{"compound": "Cs2K2ZnBi2", "space_group": "R-3m", "method": "HSE", "calculated E_gap [eV]": 0.94}
{"compound": "CN2OS2", "space_group": "P212121", "system": "at 1 GPa", "method": "HSE06+D3(BJ)", "calculated E_gap [eV]": 3.29}
{"compound": "Zn₅MgSSe₅", "space_group": "Pm, monoclinic", "method": "r²SCAN", "calculated E_gap [eV]": 2.08}
{"compound": "TeSbI", "space_group": "P3m1", "method": "r2SCAN+D3(BJ)", "calculated E_gap [eV]": 1.03, "observed": "TeSbI (phase not stated): optical gap 1.28 eV (in the basal plane, light polarised E perpendicular to c)"}